- rhombohedral yttrium oxide fluoride (space group R-3m, #166), Br_O defect: HSE (remark: this charge state isn't settled) Br–Y nearest-neighbour bond length for charge -2 2.64 Å, Br dopant offset from the lattice site at q = -2 0.47 Å, Br–Y nearest-neighbour bond length for charge -3 2.64 Å, Br dopant offset from the lattice site at q = -3 0.48 Å
- Ge(110) with a monolayer of H (one on each outermost Ge atom), etch step (*Ge)(*GeH)2Ge• + XeF2(g) → (*Ge)(*GeH)2GeF + XeF(g) (the dangling bond taking F from XeF2), 1.36 nm² surface cell: r2SCAN+rVV10 zero-point contribution to the adsorption energy of the reactant 0 eV
- m-zirconium oxide, C_O–C_O pair, charge 0, on the O site with 4 Zr at 2.15 to 2.27 Å and the O site with 3 Zr at 2.05 to 2.16 Å, atom: Zr with 5 O at 2.03 to 2.45 Å and 2 C at 2.16 to 2.21 Å, 2.2 Å from the defect: PBEsol ΔSCF on r2SCAN geometries (remark: such values missed their lab check, which had only other elements) Zr 3d core-level shift (CLS) referenced to the ideal bulk crystal -1.35 eV
- bare rutile GeO2(110), ordered monolayer of the alcohol C10H5F17O (R-OH → RO* + H*, R = 1H,1H,2H,2H-perfluorodecyl, H* on a surface anion): r2SCAN+rVV10 on rev-vdW-DF2 geometries (remark: this kind of calculation missed its lab check; sensitive to the slab's thickness; at one density or more, protons moved, so the layer isn't quite the equation's product) molecular areal density of lowest energy per molecule (candidates 2.24, 2.8 and 3.74) 2.80 molecules/nm²